Computed values

Ir₆RhMo (#187); DFT (r2SCAN); elastic constant C11 612 GPa; elastic constant C12 214 GPa; elastic constant C13 228 GPa; elastic constant C33 652 GPa; elastic constant C44 118 GPa
Al₃Ni₂Co (#123); DFT (r2SCAN); elastic constant C11 248 GPa; elastic constant C12 152 GPa; elastic constant C13 129 GPa; elastic constant C33 280 GPa; elastic constant C44 138 GPa; elastic constant C66 144 GPa
Ni2Ti3V(PO4)6 (P1); r2SCAN+U; elastic constant C44 60.2 GPa; elastic constant C55 57.9 GPa; elastic constant C66 58.6 GPa; elastic constant C14 7.4 GPa; elastic constant C15 -4.8 GPa; elastic constant C16 -1.3 GPa
Al₅FeHf (#123); DFT (r2SCAN); elastic constant C11 231 GPa; elastic constant C12 37.5 GPa; elastic constant C13 59.8 GPa; elastic constant C33 223 GPa; elastic constant C44 81.8 GPa; elastic constant C66 70.8 GPa